Simulation summary

When the reaction CH3NH2* → CH3* + NH2* on Ru(10-15) is calculated with optB88-vdW//rev-vdW-DF2 (remark: the same calculation in rev-vdW-DF2 missed its lab check), the activation barrier from the adsorbed reactant is 1.71 eV and the energy of the transition state relative to the gas-phase reactant is 0.15 eV.

When the dissociation of Al(acac)* into Al* and acac* on Rh(111) (acac: acetylacetonate) is calculated with rev-vdW-DF2 (remark: this method missed its lab check), the activation barrier from the adsorbed reactant is 1.64 eV.

We ran RPBE//rev-vdW-DF2 on the transfer of one hydrogen atom from NH₃* to the surface, leaving NH₂*, on Mo(110) initially covered with 1.7 Cp rings/nm² (1.75 nm² surface supercell) and found that its activation barrier from the adsorbed reactant is 0.94 eV and its reverse activation barrier from the separately adsorbed products is 1.62 eV.

We ran rev-vdW-DF2 on the elementary step CH₃CC* + * → CH₃C* + C* on Ir(111) (remark: this method missed its lab check; the saddle has no imaginary mode on a rigid slab; the barrier may be too low, as DFT didn't follow the whole path) and found that its activation barrier from the adsorbed reactant is 0.71 eV.